formula  symmetry  method  result
AuO  P21/c  r²SCAN+rVV10  electron effective mass parallel to the layers 2.1 m₀; electron effective mass mn* (density of states) 3.6 m₀; conduction band effective density of states Nc at 300 K 1.7e+20 per cm³; energy distance from the lowest conduction band to the next 0.60 eV; hole eff. mass 0.68 m₀; effective hole mass in the layer plane 0.55 m₀
ordered Hf0.5Zr0.5Ru  Fm-3m  r²SCAN  electronic density of states at the Fermi level N(EF) 0.19 per eV per atom
Ag3SbSe2S2  C2  r²SCAN+rVV10 shifted to the HSE06 gap  computed absorption edge offset above Eg 0.04 eV; energy at which direct absorption first reaches 10 per micrometre 1.81 eV; coefficient of direct absorption for 589 nm light 23 per μm; maximum theoretical PV efficiency for a 0.5-micrometer-thick absorber (direct absorption only) 30.6 %
Ba5Al2Sn5  C2/m  r²SCAN  barium 5d density of states at the Fermi energy per eV per barium atom 0.32; aluminum 3p density of states at the Fermi energy per eV per aluminum atom 0.25; tin 5s density of states at the Fermi energy per eV per tin atom 0.028; tin 5p density of states at the Fermi energy per eV per tin atom 0.46